Calculated properties

When tetrakis(dimethylamido)hafnium adsorbed on a full inhibitor layer of aniline (bound by aniline + OH* → C6H6N* + H2O; 4.6 per nm²) on hydroxylated monoclinic HfO2(-111), with 2.3 terminal OH and 2.3 bridging OH per nm² (1.31 nm² cell, gas at 10 Pa) is calculated with transition-state theory on r²SCAN+rVV10 (remark: not checked against measurements; with estimated vibrations), the log10 of the equilibrium fractional coverage by the intact molecule, ignoring reactions (250 °C) is -9.9. We ran transition-state theory on optB88-vdW//r²SCAN+rVV10 on TiI4 adsorbed on a full inhibitor layer of butanethiol (bound by BuSH → C4H9S* + ½ H2; 6.1 per nm²), less one molecule per cell, on Cu (111), bare (1.48 nm² slab cell, gas phase at 10 Pa) (remark: not checked against measurements; with estimated vibrations) and found that its log10 of the equilibrium fractional coverage by the intact molecule, ignoring reactions (400 °C) is -6.7. When W(CO)6 adsorbed on a full inhibitor layer of butanethiol (bound by BuSH → C4H9S* + ½ H2; 6.1 per nm²), less one molecule per cell, on W (110), bare (1.48 nm² slab cell, gas phase at 10 Pa) is calculated with transition-state theory on optB88-vdW//r²SCAN+rVV10 (remark: not checked against measurements; the reference layer relaxed to a lower form; with estimated vibrations), the log10 of the equilibrium fractional coverage by the intact molecule, ignoring reactions (250 °C) is -6.5. We ran transition-state theory on rev-vdW-DF2//r²SCAN+rVV10 on triisobutylaluminium adsorbed on a full inhibitor layer of aniline (bound by aniline → C6H6N* + ½ H2; 2.6 per nm²) on bare Mo(110) (1.54 nm² cell, gas at 10 Pa) (remark: not checked against measurements; with estimated vibrations) and found that its log10 of the equilibrium fractional coverage by the intact molecule, ignoring reactions (250 °C) is -6.7.